DFT results

1. MgIn<sub>2</sub>Se<sub>4</sub> (space group I-42m): DFT-LDA volume 26.9 Å³ per atom
2. BeAg2I3Br (space group Cm): SevenNet-l3i5 (machine-learned potential) volume 35.5 Å³ per atom
3. Ag<sub>4</sub>Br<sub>3</sub>I (space group Pm-3m): DFT-LDA volume 22.9 Å³ per atom
4. Ni4MgSb (space group C2/m): r2SCAN meta-GGA volume 12.9 Å³ per atom
5. Bi2S2Te (space group C2/m), +0.75% uniaxial strain along [100]: r²SCAN+D3(BJ) volume 28.9 Å³ per atom
6. orthorhombic Nb₂WCN₂ (space group #38): SOGGA volume 10.5 Å³ per atom
7. 1T-SnSSe, +3% [11-20] uniaxial strain: rev-vdW-DF2 volume 25.0 Å³ per atom
8. ScLi<sub>2</sub>Sb (space group P4/mmm): OFR2 volume 19.6 Å³ per atom
9. BaNi<sub>3</sub>Li<sub>2</sub> (space group P6/mmm): r2SCAN meta-GGA volume 15.6 Å³ per atom
10. Li<sub>2</sub>MgGa (space group Fm-3m): LAK volume 16.5 Å³ per atom
11. Mg<sub>2</sub>ScAg (space group P4/mmm): DFT (PBEsol) volume 20.2 Å³ per atom
12. Ga4Al2P3As3 (space group P-4m2), +4.5% uniaxial strain along [100]: r²SCAN+D4 volume 21.8 Å³ per atom
13. BaCaZnSn (space group F-43m): vdW-DF-cx volume 30.5 Å³ per atom
14. Cd<sub>4</sub>HgSSe<sub>4</sub> (space group R3m): Stillinger-Weber (force field) volume 27.2 Å³ per atom
15. NaTi<sub>2</sub>BiO<sub>6</sub> (space group R3): r2SCAN meta-GGA volume 11.8 Å³ per atom
16. SrAl<sub>5</sub> (space group F-43m): r2SCAN meta-GGA volume 20.8 Å³ per atom